Calculated properties

LDA run on CuInP2S6-type monolayer CuInP2S6, at +2% biaxial strain, in a form with the mobile ion in the middle plane, moved towards the phosphorus, on the polar form's lattice (remark: not checked against measurements) finished: total energy referenced to the polar configuration = 259.61 meV per 10-atom cell